hydroxylated α-cristobalite SiO2(101) (single silanols, 4.9 OH/nm²), band of the antisymmetric C-H stretch of CH3 bonded to O (2 modes per cell) at the reacting site after the step O-H* + Hf(MeCp)2Me(OMe) → O-Hf(MeCp)2(OMe)* + CH4, A_cell = 1.6 nm²; r2SCAN+rVV10 (remark: the product may have lower forms); average bond length for the stretching mode: 1.095 Å; Cartesian harmonic force constant k coupling the two atoms along their bond: 29.0 eV/Å²